Computed values

Sn_Nb in Mg2ScNbO6 (space group #146) (1 of 4 replaced) was studied in TM (remark: doubtful: it includes the strain energy of another functional's geometry), where its substitutional energy equals 5.58 eV.
Within DFT (PBEsol), the (010) surface of IrCo5Al6 (space group Cmmm) (18.2 Å film) is found to have a density of states within about 0.2 eV of the Fermi energy of 0.467 states/eV per atom.
Within DFT (r2SCAN), W2MoGe3Si3 (space group I4mm) is found to have a lowest zone-center optical phonon frequency (negative if imaginary) of 102.8 cm^-1.
Within DFT (PBEsol), Ag2AuVS4 (space group #121) (remark: without LO-TO splitting) is found to have a top zone-centre optical mode of 436 cm^-1.
Within DFT (r2SCAN), a neutral O interstitial in Sc5AlN6 (space group P-3m1) (48-atom cell) is found to have a displacement d_max of the most displaced host atom of 0.412 angstrom.
Pb2Zr3O8 (space group #12) was studied in DFT (PBEsol), where its V/N equals 15.6 Å3/atom.
CdSnGe2O6 (space group #15) was studied in MACE-MPA-0 (machine-learned potential), where its lowest zone-center optical phonon frequency (negative if imaginary) equals 28.90 cm^-1.
Within SOGGA, SrCu2O3 (space group #65) is found to have a density of states within about 0.4 eV of the Fermi energy of 0.314 states/eV per atom.
Within DFT (PBEsol), the (110) surface of Hf5Mn4Fe (space group P4/mmm) (8.8 Å film) is found to have a surface formation energy of 2.34 J/m2.
Co4ZnGa3 (space group #123) was studied in DFT (PBEsol), where its enthalpy of formation equals -0.28 eV atom⁻¹.
Hf_Zr in ScZrCoZn (space group #216) (dopant: Hf, 12.5%) was studied in hybrid DFT (HSE06), where its density of states within about 0.4 eV of the Fermi energy equals 0.463 states/eV per atom, its degree of spin polarisation around EF equals 12.36 %, its net spin magnetization integrated over the cell equals 5.578 μB and its largest local magnetic moment (spin contribution) equals 1.870 μB.
Within PBEsol+D3, PbO2 (space group #62) is found to have a calculated bandgap energy of 0.00 eV. In experiments on PbO2 (β, P42/mnm), the optical gap is 1.7 eV.